DFT results

HSE06 gives MgCd4O5 (space group I4/m) (+2% uniaxial strain along [100], other dimensions held) a computed band-gap energy of 1.18 eV.
r²SCAN+rVV10 gives Na2TaNbO6 (space group Imm2) a computed band-gap energy of 2.64 eV.
PBEsol predicts that CdSe$_8$Zn$_7$ (space group P3m1) has a computed band-gap energy of 0.86 eV.
DD-RSH-CAM gives In2W3O12 (space group Pbcn) (+3% biaxial strain in the (001) plane, other dimensions held) a computed band-gap energy of 8.29 eV.
vdW-DF3-opt1 predicts that Co$_8$MoTa$_2$W (space group P$\bar{4}$m2) has a computed band-gap energy of 0.00 eV.
HSE06 gives AuGaS$_2$ (space group I$\bar{4}$2d) a computed band-gap energy of 1.07 eV.
DD-RSH-CAM gives RbLi2YCl6 (space group R-3) (on the lattice of RbLi2BiCl6) a computed band-gap energy of 9.07 eV.
r2SCAN gives ScNi3Si2 (space group P6/mmm) (on the lattice of YNi3Si2) a computed band-gap energy of 0.00 eV.